r2SCAN+rVV10 on rescaled PBEsol geometries run on Rh in Fm-3m, no. 225, [1-10] step on the (110) surface, single-layer height, without reconstruction (remark: this method missed its lab check; not converged with the slab's thickness or the k-mesh; run without spin, though a magnetic state lies lower) finished: step formation energy per length (extrapolated to an isolated step from terraces 5.7 to 13.2 Å wide) = 3.8 meV/Å
RPBE on rescaled PBEsol geometries run on WSi2, step along [001] on the (110) surface, C11b structure, unreconstructed, one layer high (remark: the same calculation in r2SCAN+rVV10 missed its lab check) finished: step formation energy per length (extrapolated to an isolated step from terraces 4.5 to 11.3 Å wide) = 99.8 meV/Å